Simulation summary

Formula; Symmetry; Theory; Remark; Result
N2VW; P63/mmc; DFT-PBE; -; lowest optical phonon frequency at Γ (imaginary shown as negative) 99.02 cm-1
O4SiTi; Cmmm; DFT-PBE; doubtful; lowest optical phonon frequency at Γ (imaginary shown as negative) 25.45 cm-1
BrFSr; P63/mmc; DFT-PBE; -; lowest optical phonon frequency at Γ (imaginary shown as negative) 60.53 cm-1
ordered Sc0.5Ga0.5N; R-3m; DFT (LDA); -; "lowest optical phonon frequency at Γ (imaginary shown as negative) 139.8 cm-1; average electronic part of the relative permittivity 8.889; n_avg (long-wavelength limit, mean over directions) 2.981; extraordinary minus ordinary refractive index -0.062"